Calculations on O-deficient site (V_O) with added S close to the a-HfO2/a-InGa3Zn2O8 interface (0.7 Å from interface 1 on the amorphous InGa3Zn2O8 side) with TASK (remark: one site in one model; a metastable level in HSE06; the glass itself may hold the carrier; includes a wider rearrangement of the stack; an unsure charge correction; the same calculation in HSE06 missed its lab check) yield a transition level above valence band of amorphous InGa3Zn2O8 (+6/+5) of 2.61 eV.
With HISS, we obtain for oxygen interstitial near the heterointerface of an amorphous Al2O3 film on amorphous InGa3Zn2O8 (depth 4.4 Å in amorphous InGa3Zn2O8 measured from interface 1, bonds to 1 In and 2 O in the +2 charge state and to 1 Ga, 1 In and 1 Zn in the -2 state) (remark: one site in one model; a metastable level in HSE06; the defect moves or rebonds away from this site; its depth differs with its charge; the same calculation in HSE06 missed its lab check) a transition level above valence band of amorphous InGa3Zn2O8 (0/-1) of 2.68 eV and a transition level above valence band of amorphous InGa3Zn2O8 (-1/-2) of 1.76 eV.